DFT results

We ran harmonic transition-state theory on r2SCAN+rVV10//rev-vdW-DF2 on *CH3NCCH2 → *CH2CNCH2 + *H on RuAl(100) (Al-terminated) (remark: the same calculation in rev-vdW-DF2 missed its lab check on barriers; the barrier may be too low, as DFT didn't follow the whole path) and found that its 200 °C forward rate constant, log10(k/s⁻¹) is 1.6, its 300 °C forward rate constant, log10(k/s⁻¹) is 3.7, its 400 °C forward rate constant, log10(k/s⁻¹) is 5.1, its log10 of the reverse rate coefficient in s⁻¹ per surface site at 300 °C, for unit coverages of the reacting species is 6.9 and its log10 of the reactive sticking coefficient at 300 °C is 0.0.